compound; symmetry; case; functional; remark; result
extra Cd atom in porous organosilicate glass (SiCOH) with two methyl groups to three Si; -; charge state q = +1, lowest-energy site per supercell, averaged over supercells; r²SCAN; the glass is a bond-switching model; "Bader charge of Cd 0.82 e; total spin magnetic moment 1 μ_B"
GaN; -; As_N–As_N center, charge +1, spin 1/2, about Cs symmetry, nucleus: As with 4 Ga at 2.28 to 2.34 Å, part of the defect and with the most spin, mean of 2 alike; r2SCAN on HSE06 geometries; "the isotropic part lacks core polarization; in a test radical the isotropic part was over 25% off the all-electron value"; "⁷⁵As isotropic hyperfine coupling constant a_iso 150 MHz; ⁷⁵As anisotropic hyperfine constant b (A∥ = a + 2b) 111 MHz"
CHCH(CH)O adsorbed on the Ir (100) facet; -; -; optB88-vdW//rev-vdW-DF2; the same calculation in rev-vdW-DF2 missed its lab check; formation energy relative to CH₄(g), H₂O(g) and H₂(g) 3.00 eV
substitutional Si on the C site near the SiO₂/4H-SiC(112̄0) interface; -; 4-fold Si-coordinated site in 4H-SiC, 0.5 Å away from interface 1; HSE06; "one site in one model; a metastable level; includes a wider rearrangement of the stack; involves a charge that breaks a bond of the interface's own; this method missed its lab check"; "defect level (+1/0) above E_V of a-SiO₂ 3.23 eV; E_CBM(a-SiO₂) − ε(+1/0) 4.25 eV; ε(0/-1) − E_VBM, 4H-SiC 3.03 eV; 0/-1 ionization level below the CBM of 4H-SiC 0.11 eV; defect level (0/-1) above E_V of a-SiO₂ 5.43 eV; E_CBM(a-SiO₂) − ε(0/-1) 2.04 eV"
parallel bilayer of GaSe-type AlSe in AbbA BccB stacking; -; sites labeled bottom to top, uppercase for anions and lowercase for cations; rev-vdW-DF2; not checked against measurements; "VBM relative to the vacuum level above -5.781 eV; energy of the conduction band bottom with the top-side vacuum level set to zero -4.123 eV"
Si–C bond cleavage in the SiC or SiCO cluster model SiF₃-CH₂Si(OH)₃ by HF₂⁻ in aqueous solution; -; with 3 extra explicit water molecules and 1 M etchant, via an associative route; LC-ωPBE-D3(BJ)/SMD//B3LYP-D4; this method missed its lab check; "Gibbs free energy of activation ΔG‡ at 25 °C for the greatest climb from the reactants or any previously reached minimum 111.0 kJ mol⁻¹; log10 of the Eyring rate constant per bond (s⁻¹) at 25 °C and 1 M etchant -6.7"
3C-CSi; F4̄3m; Au_Si, 3C structure, Q = 0, electron spin 3/2, defect symmetry roughly Td (-43m); DD-PBE0 on HSE06 geometries; -; "total spin population on the Au atoms 0.58 electrons; total spin population on the C atoms 2.12 electrons; total spin population on the Si atoms 0.29 electrons"
HCl-modified AlN(0001) (6.0 HCl adsorbed per nm², top Al initially 75% NH₂-capped and 25% NH₃-capped); -; reaction HCl(g) → HCl(surface, split or whole), 1.00 nm² surface cell; HSE06//r2SCAN+rVV10; "not checked against measurements; the polar slab has an unscreened field"; "integral reaction energy at this coverage, averaged from zero coverage -1.21 eV; ΔE_r averaged over the coverage interval starting at 4.0 nm⁻² and ending at this coverage -1.31 eV"
aqueous cleavage of the Ge-O bond of Ge(GeH3)3-OGeH3 (a cluster model of germanium's native oxide) by H2O2 (keeping its O-O bond); -; extra explicit waters: 3, etchant: 1 M, mechanism: associative, path: alternative to the lowest found; r2SCAN-D4/SMD//B3LYP-D4; "this method missed its lab check; rough, as a constrained structure stands in for a saddle"; Gibbs free energy of activation ΔG‡ at 25 °C for the greatest climb from the reactants or any previously reached minimum 109.1 kJ mol⁻¹
quartz-type GeO₂; -; Si_Ge–Hf_Ge center, charge 0, C1 symmetry, local vibrational mode: the 6th highest of 9, in a phonon gap; r²SCAN; -; vibration angle of the defect's Si atom with respect to the c-axis 3 °
hydroxylated monoclinic HfO2(001), with 7.6 bridging OH per nm², then modified (added HF: 0.9 per nm²); -; recoil ejection of F from the surface, outward normal impulse on the fluorine atom, bound to 1 surface hafnium atom and recessed 0.08 Å from the highest atom, 1.06 nm² simulation cell at 0 K; r2SCAN molecular dynamics; "not checked against measurements; the fragment may still share charge with the slab where its flight was stopped"; estimated final outward KE of ejected F following a recoil of 8.409 eV 0.13 eV
slab model of the antipolar orthorhombic Pbca Hf₀.₅Zr₀.₅O₂ (001) surface (free-standing, 6 cation layers); -; orientation referred to a 10.0 Å × 5.2 Å × 5.1 Å cell, cation planes alternately Hf and Zr, 2 surface O replaced 1:1 with NH per 53 Å² on each face; PBEsol on r2SCAN+rVV10 geometries; not checked against measurements; "surface energy per unit area (mean of both faces, relative to the crystal and free NH3 and H2O at 0 K) 2.4 J/m2; ΔE vs. bulk m-phase (P21/c) and free NH₃ and H₂O at 0 K 684.2 meV per cation; total energy of the corresponding bulk phase relative to the bulk m-phase (P21/c) 41.1 meV per cation"
C; Fd-3m; Be on C's site next to Mg on C's site, charge -1, spin 1/2, about Cs symmetry, nucleus: C with 4 C at 1.53 to 1.55 Å, 2.38 Å from the atom with the most spin, mean of 2 alike; r2SCAN on HSE06 geometries; in a test radical the isotropic part was over 25% off the all-electron value; "A_iso(¹³C) 28.6 MHz; b(¹³C) (where A∥ = a + 2b) 4.77 MHz"
amorphous Si₃N₄ surface carrying 4.3 × 10¹⁴ NH₂/cm² and 4.3 × 10¹⁴ NH/cm²; -; "band of the symmetric N-H stretch of weakly hydrogen-bonded NH2 bonded to Si (mixed with the symmetric N-H stretch of weakly hydrogen-bonded NH2 bonded to Hf and Si; one mode per cell) at the reacting site after the step N-H* + HfCl4 → N-HfCl3* + HCl, cell area 1.2 nm²"; PBEsol; "such values missed their lab check in r2SCAN+rVV10; one small patch, and a learned potential made the glass; the product may have lower forms"; ω_harm 3314 cm-1
hydrogen-passivated Ge(100)-2×1 surface with one hydrogen atom on each dimer atom; -; "etch step (*Ge)2Ge(OH)2 + H2O(g) + H2O(g) → (*Ge)Ge(OH)3 + *GeH + H2O(g) (H2O breaking the Ge-Ge back bond, with a second H2O as the proton's relay; once the site has reacted with 1 H2O), 1.28 nm² surface cell"; r2SCAN+rVV10; this method missed its lab check on barriers; "ΔE‡ relative to the adsorbed reactants 2.22 eV; energy of the transition state with respect to the infinitely separated reactants 1.13 eV; reverse barrier from the adsorbed products 1.33 eV"
clean β-Ga₂O₃(010) surface; -; "surface O atom (bonded to 4 Ga; 1.6 Å below the adsorbate-free surface's top heavy atom) beside reacted AsH3 (split into AsH2 (on Ga) and H (on O)), adsorbate coverage of 0.73 per nm²"; HSE06 ΔSCF on r2SCAN+rVV10 geometries; "its lab check passed, but had no case like this; the surface is metastable, as it has a lower form; other products may be lower"; "E_B(O 1s) (adsorbate-free surface E_vac = 0, calibrated to one experimental line) 536.78 eV; oxygen 1s core-electron binding energy shift (ΔCEBE) from the same level in the substrate 0.48 eV"
monoclinic O₂Zr; P2₁/c; Hᵢ–Ta_Zr center, charge 0, atom: Zr with 7 O at 2.05 to 2.31 Å and 1 H at 2.34 Å, 2.3 Å from the defect; r2SCAN ΔSCF; such values missed their lab check, which had only other elements; "Zr 3d core-level shift relative to the perfect crystal 0.03 eV; Zr 3d initial-state CLS vs. defect-free bulk 0.13 eV; final-state contribution to the Zr 3d core-level shift relative to the perfect crystal -0.10 eV"
Fe on Zr's site in free-standing monolayer 1T-ZrS2; -; -; r2SCAN+rVV10; "one charge is never the lowest in HSE06 (negative U); such values missed their lab check"; "transition level ε(+1/0) measured from the VBM 0.14 eV; transition level ε(+1/0) measured down from the CBM 1.39 eV; charge-state transition energy E(+1/0) on the absolute vacuum scale -6.66 eV; transition level ε(0/-1) measured from the VBM 0.57 eV; transition level ε(0/-1) measured down from the CBM 0.96 eV; charge-state transition energy E(0/-1) on the absolute vacuum scale -6.23 eV"
the gas-phase dissociative electron attachment e⁻ + YPhCl2 → YCl2 + Ph⁻; -; -; CCSD(T)//ωB97X-D3(BJ); not checked against measurements; 0 K thermochemical threshold energy 2.40 eV
Ti2N; P42/mnm; interstitial Ar, another low site, Ar next to 8 Ti and 4 N, 1.93 Å from the nearest ideal Ti site; r²SCAN; not checked against measurements; energy above the r2SCAN ground-state configuration (Ar coordinated by 6 Ti and 6 N, ZPE not included) 0.03 eV
*WO₂(C₂H₅)Cl + *H → *WO₂Cl + *C₂H₆ on W(110); -; -; optB88-vdW//rev-vdW-DF2; this method puts whole depositions too far uphill; ΔE_rxn (species adsorbed separately) 0.25 eV
Si; Fd-3m; interstitial Pd at the perfect 60° dislocation, Burgers vector 1/2⟨110⟩, line along ⟨110⟩, glide plane (111), core structure: glide set, with a 5/7 ring and its core atoms paired along the line, one defect per 15.4 Å of line; HSE06 on r2SCAN geometries; the same calculation in r2SCAN missed its lab check; "binding energy to the dislocation (positive = attractive) at a Fermi level 0.23 eV above the VBM 0.96 eV; binding energy to the dislocation (positive = attractive) at a Fermi level 0.73 eV above the VBM 0.96 eV"
amorphous In-Ga oxide (In:Ga = 1:5); -; "O atom (bonded to 2 In and 2 Ga; to 1 In and 2 Ga without the defect; 1.89 Å from the defect) at an O vacancy (charge +2; the missing O was bonded to 1 In and 2 Ga; nearest metals In at 1.9 Å, Ga at 2.0 Å, Ga at 2.6 Å, Ga at 2.7 Å and In at 3.3 Å)"; r²SCAN; "such values missed their lab check; a learned potential made the glass; includes a lasting rearrangement of the glass"; "¹⁷O QCC (C_Q) 3.06 MHz; EFG asymmetry parameter η 0.19"
reaction MoCp(CO)2(NO)* + O* → Mo(cyclo[CCHCHCHCH])(CO)2(NO)* + OH* on Mo(110) precovered with 11.4 O per nm²; -; surface cell area 1.75 nm²; RPBE//rev-vdW-DF2; "the layer rearranges into a higher form than its reference, and a lower one may exist; the layer rearranges into a lower form than its reference; the layer has a lower arrangement that the search missed"; activation barrier with respect to the separately adsorbed reactants 2.20 eV
amorphous In-Ga-Zn oxide (In:Ga:Zn = 1:4:1); -; O atom (bonded to 1 In and 2 Ga at 1.83 to 2.29 Å), defect-free, quenched sample 4; LAK on r2SCAN geometries; "such values missed their lab check; a learned potential made the glass; the sign means little, as η is near 1"; ¹⁷O QCC (C_Q) -5.14 MHz
one Cu atom adsorbed on the Al(111) slab with an applied equibiaxial tensile strain of 1.5%; -; -; transition-state theory on RPBE with r2SCAN+rVV10's prefactor; "not checked against measurements; the prefactor is assumed, and may be tenfold off"; "exchange frequency per pathway with a surface atom at 25 °C 1.4e+06 s⁻¹; exchange frequency per pathway with a surface atom at 100 °C 2.6e+07 s⁻¹; exchange frequency per pathway with a surface atom at 250 °C 7.1e+08 s⁻¹; exchange frequency per pathway with a surface atom at 400 °C 4.5e+09 s⁻¹"
polar orthorhombic (Pca21) ZrO₂ with Ho on 6.25% of the cation sites and compensating vacancies on 1.56% of the O sites; -; cell and ions relaxed to zero stress, single Zr₃₀Ho₂O₆₃ SQS cell; r²SCAN; not checked against measurements; average high-frequency dielectric constant ε_∞ 4.96
initially bare m-WO₃(001) after substitution of 5.5 O/nm² by 2 Cl per O removed; -; 1.08 nm² surface cell; r2SCAN+rVV10; "a rebuilt layer, which a real surface needn't reach; from a provisional projection"; "average Cl–W ICOHP of added Cl bonded to 1 W -5.15 eV; mean Cl-W bond order (ICOBI) for added Cl bonded to 1 W 0.89"
ZnInGaO4; R3m; interstitial As, ordered model, charge +3, no free-carrier scattering, averaged over directions; PBEsol (partly with r2SCAN force constants) + T-matrix and Boltzmann transport; "the same calculation in r2SCAN missed its lab check on dopants that give free carriers; the defect's scattering is probably a little low; the real, disordered material conducts heat much less well; rough, as an atom is too loosely held to be harmonic"; "lattice contribution to the thermal conductivity at room temperature with 1 × 10¹⁷ defects per cm³ 22.7 W m-1 K-1; phonon heat conductivity for 1 × 10¹⁸ defects per cubic centimetre at room temperature 22.2 W m-1 K-1; lattice thermal conductivity κ_l (300 K, 1e19 defects/cm³) 19.6 W m-1 K-1; lattice thermal conductivity κ_L (300 K, 1e20 defects/cm³) 12.0 W m-1 K-1"
bare α-quartz SiO2(0001), closed by siloxane bridges; -; reaction GaMe3 → GaMe2* + Me* (dissociative adsorption), 1.44 nm² cell; r2SCAN+rVV10; charges from the smooth valence density; net Bader charge on the gas-derived atoms at the transition state 0.12 e
bilayer PbBr₂ with CdI₂-type layers in parallel AbC AbC registry; -; sites labeled bottom to top, uppercase for anions and lowercase for cations; LDA; not checked against measurements; "VBM relative to the vacuum level above -6.873 eV; energy of the conduction band bottom with the top-side vacuum level set to zero -4.514 eV"
reaction AlH3(N(CH3)3)* → AlH2(N(CH3)3)* + H* on Al-terminated Al3Ti(110) precovered with 17.9 Ti per nm²; -; surface cell area 1.4 nm²; harmonic transition-state theory on r2SCAN+rVV10//rev-vdW-DF2; "the same calculation in rev-vdW-DF2 missed its lab check on clean surfaces' barriers; the surface itself rearranges; the program warned about an electronic state; may be too fast, as any rise to the separated fragments isn't counted"; log₁₀ of the surface reaction probability per collision from the gas phase at 300 °C 0.0